Computed values

When Sc2Ba2O5 in Pbam, orthorhombic (at 8 GPa) is calculated with PBEsol, the strong-absorption onset (α = 10 μm⁻¹) is 4.399 eV, the R(589 nm) is 15.28 %, the refractive index n (λ = 589 nm) is 2.284, the imaginary part of the refractive index at 589 nm is 0.000, the refractive index n (λ = 193 nm) is 2.339 and the imaginary part of the refractive index at 193 nm is 1.227.
We ran DD-r2SCANH on Rb2TeO2F4 in I4/m, tetragonal and found that its strong-absorption onset (α = 10 μm⁻¹) is 9.624 eV, its R(589 nm) is 2.821 %, its refractive index n (λ = 589 nm) is 1.404, its imaginary part of the refractive index at 589 nm is 0.000, its refractive index n (λ = 193 nm) is 1.459 and its imaginary part of the refractive index at 193 nm is 0.000.
When Na2TlCl5 in I4mm is calculated with r2SCAN+D3(BJ), the strong-absorption onset (α = 10 μm⁻¹) is 3.472 eV, the R(589 nm) is 5.338 %, the refractive index n (λ = 589 nm) is 1.601, the imaginary part of the refractive index at 589 nm is 0.000, the refractive index n (λ = 193 nm) is 1.481 and the imaginary part of the refractive index at 193 nm is 0.030.
We ran DD-r2SCANH on PdK2F3Cl in Amm2, orthorhombic and found that its strong-absorption onset (α = 10 μm⁻¹) is 8.624 eV, its R(589 nm) is 4.048 %, its refractive index n (λ = 589 nm) is 1.504, its imaginary part of the refractive index at 589 nm is 0.000, its refractive index n (λ = 193 nm) is 1.639 and its imaginary part of the refractive index at 193 nm is 0.005.
We ran r2SCAN on SnSeTe in I212121, orthorhombic and found that its strong-absorption onset (α = 10 μm⁻¹) is 1.859 eV, its R(589 nm) is 36.51 %, its refractive index n (λ = 589 nm) is 3.504, its imaginary part of the refractive index at 589 nm is 1.337, its refractive index n (λ = 193 nm) is 1.503 and its imaginary part of the refractive index at 193 nm is 1.776.
We ran HSE06 on ordered Hg0.125Zn0.875S0.75Se0.25 in P3m1, trigonal and found that its strong-absorption onset (α = 10 μm⁻¹) is 3.776 eV, its R(589 nm) is 19.69 %, its refractive index n (λ = 589 nm) is 2.595, its imaginary part of the refractive index at 589 nm is 0.033, its refractive index n (λ = 193 nm) is 3.107 and its imaginary part of the refractive index at 193 nm is 1.284.
When SiC in P3m1 (-2% uniaxial strain along [1-100]) is calculated with HSE06, the strong-absorption onset (α = 10 μm⁻¹) is 5.708 eV, the R(589 nm) is 18.36 %, the refractive index n (λ = 589 nm) is 2.499, the imaginary part of the refractive index at 589 nm is 0.000, the refractive index n (λ = 193 nm) is 3.586 and the imaginary part of the refractive index at 193 nm is 0.517. Experimentally, unstrained SiC (moissanite, P63mc) has a refractive index of 2.69 (single crystal).
When Ga6InP4Sb3 in Cm, monoclinic (+1.5% uniaxial strain along [010]) is calculated with r2SCAN, the strong-absorption onset (α = 10 μm⁻¹) is 1.954 eV, the R(589 nm) is 38.59 %, the refractive index n (λ = 589 nm) is 4.168, the refractive index n (λ = 193 nm) is 1.110 and the imaginary part of the refractive index at 193 nm is 2.592.
When PoBiBr in P3m1 (+2% uniaxial strain along [11-20]) is calculated with r2SCAN+rVV10, the strong-absorption onset (α = 10 μm⁻¹) is 1.831 eV, the R(589 nm) is 42.41 %, the refractive index n (λ = 589 nm) is 4.564, the imaginary part of the refractive index at 589 nm is 0.861, the refractive index n (λ = 193 nm) is 0.673 and the imaginary part of the refractive index at 193 nm is 1.285.
When InSiTe3 in P-31m, trigonal (+1.5% shear strain between [11-20] and [1-100]) is calculated with rev-vdW-DF2, the strong-absorption onset (α = 10 μm⁻¹) is 1.177 eV, the R(589 nm) is 42.02 %, the refractive index n (λ = 589 nm) is 3.755, the imaginary part of the refractive index at 589 nm is 1.815, the refractive index n (λ = 193 nm) is 0.962 and the imaginary part of the refractive index at 193 nm is 2.315.
When CaSbO3 in R-3, rhombohedral is calculated with mBEEF, the strong-absorption onset (α = 10 μm⁻¹) is 2.392 eV, the R(589 nm) is 21.54 %, the refractive index n (λ = 589 nm) is 2.732, the imaginary part of the refractive index at 589 nm is 0.006, the refractive index n (λ = 193 nm) is 1.994 and the imaginary part of the refractive index at 193 nm is 1.066.
We ran HSE06+D3 on SiSSe in P21/c, monoclinic (+2% uniaxial strain along [001]) and found that its strong-absorption onset (α = 10 μm⁻¹) is 4.350 eV, its R(589 nm) is 14.70 %, its refractive index n (λ = 589 nm) is 2.243, its imaginary part of the refractive index at 589 nm is 0.000, its refractive index n (λ = 193 nm) is 2.874 and its imaginary part of the refractive index at 193 nm is 1.081.
When Cu2Mg2Ca3P4 in P-3m1, trigonal is calculated with GW (G₀W₀@HSE06), the strong-absorption onset (α = 10 μm⁻¹) is 2.730 eV, the R(589 nm) is 29.70 %, the refractive index n (λ = 589 nm) is 3.395, the imaginary part of the refractive index at 589 nm is 0.006, the refractive index n (λ = 193 nm) is 2.090 and the imaginary part of the refractive index at 193 nm is 2.220.
We ran r2SCAN+D3(BJ) on NbAlF8 in Amm2, orthorhombic and found that its strong-absorption onset (α = 10 μm⁻¹) is 6.314 eV, its R(589 nm) is 4.888 %, its refractive index n (λ = 589 nm) is 1.568, its imaginary part of the refractive index at 589 nm is 0.000, its refractive index n (λ = 193 nm) is 2.137 and its imaginary part of the refractive index at 193 nm is 0.219.
We ran r2SCAN on alpha-PbO2-type SnO2 in Pbcn and found that its strong-absorption onset (α = 10 μm⁻¹) is 4.103 eV, its R(589 nm) is 12.75 %, its refractive index n (λ = 589 nm) is 2.111, its imaginary part of the refractive index at 589 nm is 0.013, its refractive index n (λ = 193 nm) is 2.270 and its imaginary part of the refractive index at 193 nm is 0.582. In experiments on SnO2 (P42/mnm), the refractive index is 1.997 (at 589 nm).
When CaAg2SiS4 in Pmn21, orthorhombic (+3% biaxial strain in the (001) plane) is calculated with SCAN, the strong-absorption onset (α = 10 μm⁻¹) is 3.411 eV, the R(589 nm) is 18.71 %, the refractive index n (λ = 589 nm) is 2.524, the imaginary part of the refractive index at 589 nm is 0.000, the refractive index n (λ = 193 nm) is 2.055 and the imaginary part of the refractive index at 193 nm is 1.355.
When ordered In0.25Al0.75Se in P63mc, hexagonal is calculated with SCAN, the strong-absorption onset (α = 10 μm⁻¹) is 3.007 eV, the R(589 nm) is 23.84 %, the refractive index n (λ = 589 nm) is 2.908, the imaginary part of the refractive index at 589 nm is 0.017, the refractive index n (λ = 193 nm) is 1.873 and the imaginary part of the refractive index at 193 nm is 2.455.
When CsKCa2P2 in P4mm is calculated with r2SCAN, the strong-absorption onset (α = 10 μm⁻¹) is 2.615 eV, the R(589 nm) is 22.44 %, the refractive index n (λ = 589 nm) is 2.800, the imaginary part of the refractive index at 589 nm is 0.003, the refractive index n (λ = 193 nm) is 0.815 and the imaginary part of the refractive index at 193 nm is 1.034.
When AgH2OCl in Pmma, orthorhombic is calculated with HSE06, the strong-absorption onset (α = 10 μm⁻¹) is 5.212 eV, the R(589 nm) is 7.987 %, the refractive index n (λ = 589 nm) is 1.788, the imaginary part of the refractive index at 589 nm is 0.000, the refractive index n (λ = 193 nm) is 1.934 and the imaginary part of the refractive index at 193 nm is 0.481.
We ran r2SCAN on BiAsO4 in I41/amd, tetragonal and found that its strong-absorption onset (α = 10 μm⁻¹) is 4.047 eV, its R(589 nm) is 13.92 %, its refractive index n (λ = 589 nm) is 2.190, its imaginary part of the refractive index at 589 nm is 0.000, its refractive index n (λ = 193 nm) is 2.160 and its imaginary part of the refractive index at 193 nm is 1.107. Experimentally, BiAsO4 (tetrarooseveltite, scheelite type, I41/a) has a refractive index of 2.2 (at 589 nm, mean index).
When InCd2NaS4 in Cm, monoclinic (on the lattice of AgCd2InS4) is calculated with HSE06, the strong-absorption onset (α = 10 μm⁻¹) is 3.780 eV, the R(589 nm) is 15.65 %, the refractive index n (λ = 589 nm) is 2.309, the imaginary part of the refractive index at 589 nm is 0.000, the refractive index n (λ = 193 nm) is 2.389 and the imaginary part of the refractive index at 193 nm is 1.148.
When SiC2N4 in Pn-3m (+2.4% biaxial strain in the (111) plane) is calculated with GW (G₀W₀@HSE06), the strong-absorption onset (α = 10 μm⁻¹) is 7.895 eV, the R(589 nm) is 4.327 %, the refractive index n (λ = 589 nm) is 1.525, the imaginary part of the refractive index at 589 nm is 0.000, the refractive index n (λ = 193 nm) is 1.764 and the imaginary part of the refractive index at 193 nm is 0.000.
When Tl2LiAgBr2Cl2 in Pmm2 (on the lattice of Cs2LiAgBr2Cl2) is calculated with PBEsol, the strong-absorption onset (α = 10 μm⁻¹) is 3.263 eV, the R(589 nm) is 15.34 %, the refractive index n (λ = 589 nm) is 2.288, the imaginary part of the refractive index at 589 nm is 0.000, the refractive index n (λ = 193 nm) is 1.325 and the imaginary part of the refractive index at 193 nm is 1.006.
When SnInO3 in P-31m, trigonal (-1.6% biaxial strain in the (0001) plane) is calculated with mTASK, the strong-absorption onset (α = 10 μm⁻¹) is 3.822 eV, the R(589 nm) is 9.901 %, the refractive index n (λ = 589 nm) is 1.918, the imaginary part of the refractive index at 589 nm is 0.000, the refractive index n (λ = 193 nm) is 1.873 and the imaginary part of the refractive index at 193 nm is 0.630.